compound, case, theory, remark, result
hydroxylated monoclinic HfO2(001) surface (7.6 bridging OH/nm²), "C atom (in C4HF6; bonded to 2 F and C) of reacted hexafluorobutadiene (turned into C4HF6 (with H from the slab, on Hf and O)), areal coverage of 0.95 per square nanometer", PBEsol ΔSCF on r²SCAN+rVV10 geometries, "not checked against measurements; other products may be lower; less sure, as electrons probably drifted into a level that the hole pulls down", C 1s binding energy shift relative to C bonded to 2 F and C in gas-phase C4F6 -0.75 eV
pristine β-Si3N4(0001), "C atom (bonded to 2 H and C, and to N of the surface) of intact adsorbed C2H4, areal coverage of 0.67 per square nanometer", PBEsol ΔSCF on r²SCAN+rVV10 geometries, "not checked against measurements; the surface is metastable, as it has a lower form", C 1s binding energy shift relative to C bonded to 2 H and C in gas-phase C2H4 0.51 eV
"H/Si(111) (1 ML, one H on each top Si)", "C atom (in C5H3F6O2; bonded to 3 F and C; one of 2 alike) of reacted hexafluoroacetylacetone (enol) (turned into C5H3F6O2 (with H from the slab, on Si)), areal coverage of 0.87 per square nanometer", r²SCAN ΔSCF on r²SCAN+rVV10 geometries, "not checked against measurements; other products may be lower; less sure, as electrons probably drifted into a level that the hole pulls down", "C 1s core-level shift relative to C bonded to 3 F and C in gas-phase Hhfac, averaged over 2 such atoms -1.88 eV; final-state (screening) part of the C 1s shift (relative to C bonded to 3 F and C in gaseous Hhfac, a mean over 2 such atoms) -1.04 eV"
"InGaZnO4 (amorphous, 6.9 surface OH per nm²)", "C atom (in C2H7GaNO; bonded to 3 H and N; one of 2 alike) of the adsorbed product of the step O-Ga(NMe2)2* + H2O → O-Ga(NMe2)(OH)* + HNMe2 (earlier: Ga(NMe2)3 monomer binds at O-H and loses NMe2 as HNMe2), areal coverage of 0.86 per square nanometer", r²SCAN ΔSCF on r²SCAN+rVV10 geometries, "not checked against measurements; one small patch, and a learned potential made the glass; the surface is metastable, as it has a lower form; the product may have lower forms", core-level C 1s binding-energy shift (relative to C bonded to 3 H and N in gaseous Ga(NMe2)3) -0.14 eV; initial-state part of the C 1s shift (relative to C bonded to 3 H and N in gaseous Ga(NMe2)3) 0.77 eV; final-state (screening) part of the C 1s shift (relative to C bonded to 3 H and N in gaseous Ga(NMe2)3) -0.91 eV
bare Si0.5Ge0.5(100) in the p(2×2) buckled-dimer reconstruction, "C atom (bonded to O and 2 C, and to Ge of the surface) of intact adsorbed acetylacetone (enol), areal coverage of 0.82 per square nanometer", PBEsol ΔSCF on r²SCAN+rVV10 geometries, not checked against measurements; one random arrangement of the alloy, "C 1s binding energy shift vs. gas-phase acetylacetone (reference C bonded to O and 2 C, bond lengths to non-H atoms 1.25, 1.43 and 1.50 Å) -2.26 eV"
bare α-Al2O3(0001), "C atom (bonded to H, O and 2 C; one of 4 alike) of intact adsorbed Ti(OiPr)4, coverage 0.73 per nm²", PBEsol ΔSCF on r²SCAN+rVV10 geometries, not checked against measurements, "core-level C 1s binding-energy shift (relative to C bonded to H, O and 2 C in gaseous Ti(OiPr)4) -0.26 eV"
α-cristobalite SiO2(101) surface with 4.9 single silanol groups per nm², "C atom (in C2CoNO3; bonded to O and Co; one of 2 alike) of the adsorbed product of the step Co(CO)3(NO) → Co(CO)2(NO)* + CO, areal coverage of 0.61 per square nanometer", HSE06 ΔSCF on r²SCAN+rVV10 geometries, not checked against measurements; the product may have lower forms, ΔBE(C 1s) vs. C bonded to O and Co in Co(CO)3(NO)(g) -0.98 eV
clean W(110) surface, "C atom (bonded to 3 H and Si; one of 3 alike) of intact adsorbed SiMe3(NMe2), areal coverage of 0.88 per square nanometer", r²SCAN ΔSCF on r²SCAN+rVV10 geometries, "not checked against measurements; the hole is probably overscreened in this small cell; a charge-transfer final state, so the main line may lie higher", "core-level C 1s binding-energy shift (relative to C bonded to 3 H and Si in gaseous SiMe3(NMe2), after adding the adsorbate-free surface's work function) 0.44 eV"
clean Cu(111) surface, "C atom (bonded to O and 2 C; one of 2 alike) of intact adsorbed acetylacetone (enol), areal coverage of 1.14 per square nanometer", RPBE ΔSCF on r²SCAN+rVV10 geometries, not checked against measurements, "core-level C 1s binding-energy shift (relative to C bonded to O and 2 C in gaseous Hacac, C-O 1.25 Å, C-C 1.43 to 1.50 Å, after adding the adsorbate-free surface's work function) -2.33 eV"
SiO2 on 4H-SiC(11-20), C atom (bonded to 4 Si at 1.85 to 2.15 Å; 3.0 Å from the defect's centre; 3.8 Å into the 4H-SiC from the interface) at a C vacancy (charge -2; 6.9 Å into the 4H-SiC from the interface) in a stack, r²SCAN ΔSCF on HSE06 geometries, atoms' shifts narrowly missed their lab check; one small model of the interface, C 1s core-level shift relative to the mean binding energy inside defect-free 4H-SiC -1.38 eV
bare Pd(111), "C atom (bonded to O and 2 C, and to Pd of the surface; C-O 1.34 Å, C-C 1.43 to 1.49 Å, C-surface Pd 2.23 Å) of intact adsorbed acetylacetone (enol), coverage 0.95 per nm²", RPBE ΔSCF on r²SCAN+rVV10 geometries, not checked against measurements, "core-level C 1s binding-energy shift (relative to C bonded to O and 2 C in gaseous Hacac, 1.31, 1.38 and 1.49 Å from its heavy neighbours, after adding the adsorbate-free surface's work function) -1.82 eV"
unpassivated germanium (100) in the p(2×2) tilted-dimer structure, "C atom (bonded to H and 2 C, and to Ge of the surface) of intact adsorbed MgCp2, areal coverage of 0.78 per square nanometer", r²SCAN ΔSCF on r²SCAN+rVV10 geometries, "not checked against measurements; partly dissociated, with a bond stretched by over 18%", "ΔEB(C 1s) relative to C bound to H, 2 C and Mg in the free Mg(C5H5)2 molecule -0.69 eV; initial-state C 1s core-level binding-energy shift (reference: C bonded to H, 2 C and Mg in gaseous MgCp2) 1.27 eV; CLS_FS of C 1s with respect to C bonded to H, 2 C and Mg in gaseous MgCp2 -1.96 eV"
pristine MgO (100) facet, "C atom (bonded to 3 H and C; one of 2 alike) of intact adsorbed AlMe2(OiPr), areal coverage of 0.71 per square nanometer", r²SCAN ΔSCF on r²SCAN+rVV10 geometries, not checked against measurements, C 1s binding energy shift relative to C bonded to 3 H and C in gas-phase AlMe2(OiPr) -0.99 eV; initial-state part of the C 1s shift (relative to C bonded to 3 H and C in gaseous AlMe2(OiPr)) -0.07 eV; screening (final-state) part of the C 1s binding-energy shift vs. C bonded to 3 H and C in gas-phase dimethylaluminum isopropoxide -0.92 eV
hydroxylated (0001) surface of wurtzite ZnO with 5.6 bridging OH groups per nm², "C atom (in C2H7OSn; bonded to 3 H and Sn; one of 2 alike) of the adsorbed product of the step O-SnMe3* + H2O → O-SnMe2(OH)* + CH4 (earlier: SnMe4 binds at O-H and loses Me as CH4), areal coverage of 0.92 per square nanometer", PBEsol ΔSCF on r²SCAN+rVV10 geometries, not checked against measurements; the slab has an unscreened polarization field; the product may have lower forms, core-level C 1s binding-energy shift (relative to C bonded to 3 H and Sn in gaseous SnMe4) -1.68 eV
pristine AlN (10-10) facet, "C atom (in C9H17N2Zr; bonded to 3 H and N; one of 4 alike) of reacted ZrCp(NMe2)3 (split into C9H17N2Zr (on Al and N) and C2H6N (on Al)), areal coverage of 0.59 per square nanometer", HSE06 ΔSCF on r²SCAN+rVV10 geometries, not checked against measurements; other products may be lower, carbon 1s binding energy minus that of carbon bonded to 3 hydrogen atoms and one nitrogen atom in gaseous ZrCp(NMe2)3 -0.28 eV
bare monoclinic ZrO2(-111), "C atom (bonded to 3 H and N; one of 4 alike) of intact adsorbed SiMe2(NMe2)2, coverage 0.75 per nm²", r²SCAN ΔSCF on r²SCAN+rVV10 geometries, not checked against measurements, C 1s BE shift referenced to C attached to 3 H and one N in BDMADMS vapor -0.05 eV
bare Pt(111), "C atom (bonded to 2 H, O and C) of intact adsorbed EtOH, coverage 0.94 per nm²", RPBE ΔSCF on r²SCAN+rVV10 geometries, not checked against measurements, "core-level C 1s binding-energy shift (relative to C bonded to 2 H, O and C in gaseous EtOH, after adding the adsorbate-free surface's work function) -0.99 eV"
hydroxyl-covered anatase TiO2(001) with a terminal OH density of 4.7 × 10¹⁴ cm⁻², "C atom (bonded to 3 H and O; one of 4 alike) of intact adsorbed Hf(OMe)4, areal coverage of 0.78 per square nanometer", r²SCAN ΔSCF on r²SCAN+rVV10 geometries, not checked against measurements; the real surface's full reconstruction is left out, C 1s binding energy shift relative to C bonded to 3 H and O in gas-phase Hf(OMe)4 -0.18 eV; initial-state part of the C 1s shift (relative to C bonded to 3 H and O in gaseous Hf(OMe)4) 1.17 eV; final-state (screening) part of the C 1s shift (relative to C bonded to 3 H and O in gaseous Hf(OMe)4) -1.35 eV
"H-covered Ru(0001) (θ = 1 ML, fcc sites)", "C atom (in a molecule with no bond to the surface; bonded to 3 H and C; one of 2 alike) of intact adsorbed SiMe3(NEt2), areal coverage of 0.99 per square nanometer", r²SCAN ΔSCF on r²SCAN+rVV10 geometries, "not checked against measurements; at best metastable, as a reacted form is lower", "core-level C 1s binding-energy shift (relative to C bonded to 3 H and C in gaseous SiMe3(NEt2), after adding the adsorbate-free surface's work function) -1.08 eV; initial-state part of the C 1s shift (relative to C bonded to 3 H and C in gaseous SiMe3(NEt2), after adding the adsorbate-free surface's work function) 0.47 eV; final-state (screening) part of the C 1s shift (relative to C bonded to 3 H and C in gaseous SiMe3(NEt2), after adding the adsorbate-free surface's work function) -1.55 eV"
Mo(110)-(2×1) with 0.5 ML of O in threefold hollow sites, "C atom (in C2H6In; bonded to 3 H and In; one of 2 alike) of the adsorbed product of the step InMe3 → InMe2* + Me*, areal coverage of 0.89 per square nanometer", r²SCAN ΔSCF on r²SCAN+rVV10 geometries, not checked against measurements; the product may have lower forms, "EB(C 1s) + Φ(adsorbate-free surface) − EB(C 1s, C bonded to 3 H and In in gas-phase InMe3) -0.15 eV; initial-state part of the C 1s shift (relative to C bonded to 3 H and In in gaseous InMe3, after adding the adsorbate-free surface's work function) 1.62 eV; final-state (screening) part of the C 1s shift (relative to C bonded to 3 H and In in gaseous InMe3, after adding the adsorbate-free surface's work function) -1.77 eV"
pristine In0.5Ga0.5As (110) facet, "C atom (bonded to 3 H and N; one of 4 alike) of intact adsorbed SiMe2(NMe2)2, areal coverage of 0.69 per square nanometer", HSE06 ΔSCF on r²SCAN+rVV10 geometries, not checked against measurements; the alloy is an ordered stand-in, C 1s BE shift referenced to C attached to 3 H and one N in BDMADMS vapor -0.21 eV
pristine TiN (100) facet, "C atom (in C2H6N; bonded to 3 H and N; one of 2 alike) of the adsorbed product of the step Hf(NMe2)4 → Hf(NMe2)3* + NMe2*, areal coverage of 0.86 per square nanometer", PBEsol ΔSCF on r²SCAN+rVV10 geometries, not checked against measurements; the program warned about the relaxation's electronic state; the product may have lower forms; the hole is probably overscreened in this small cell, "core-level C 1s binding-energy shift (relative to C bonded to 3 H and N in gaseous Hf(NMe2)4, a mean over 8 such atoms, after adding the adsorbate-free surface's work function) -1.96 eV"
distorted form of the adsorbate-free c-TaN(100) surface, "C atom (bonded to F and 2 C) of intact adsorbed hexafluorobutadiene, areal coverage of 0.65 per square nanometer", RPBE ΔSCF on r²SCAN+rVV10 geometries, "not checked against measurements; the thin slab distorts; the surface is metastable, as it has a lower form; the slab is probably too thin, so it may be 0.4 eV off; at best metastable, as a reacted form is lower", "core-level C 1s binding-energy shift (relative to C bonded to 2 C and F in gaseous C4F6, after adding the adsorbate-free surface's work function) -3.95 eV"
bare Co(0001), "C atom (bonded to H and 2 C, and to Co of the surface; one of 3 alike) of intact adsorbed benzotriazole, coverage 1.19 per nm²", RPBE ΔSCF on r²SCAN+rVV10 geometries, not checked against measurements, "core-level C 1s binding-energy shift (relative to C bonded to H and 2 C in gaseous benzotriazole, a mean over 3 such atoms, after adding the adsorbate-free surface's work function) -1.08 eV"
clean Rh(111) surface, "C atom (bonded to H and 2 C, and to Rh of the surface; one of 4 alike) of intact adsorbed RuCp2, areal coverage of 1.01 per square nanometer", r²SCAN ΔSCF on r²SCAN+rVV10 geometries, "not checked against measurements; partly dissociated, with a bond stretched by over 18%; at best metastable, as a reacted form is lower", "EB(C 1s) + Φ(adsorbate-free surface) − EB(C 1s, C bonded to H, 2 C and Ru in RuCp2 gas) -1.27 eV; initial-state part of the C 1s shift (relative to C bonded to H, 2 C and Ru in gaseous RuCp2, after adding the adsorbate-free surface's work function) 1.30 eV; final-state (screening) part of the C 1s shift (relative to C bonded to H, 2 C and Ru in gaseous RuCp2, after adding the adsorbate-free surface's work function) -2.57 eV"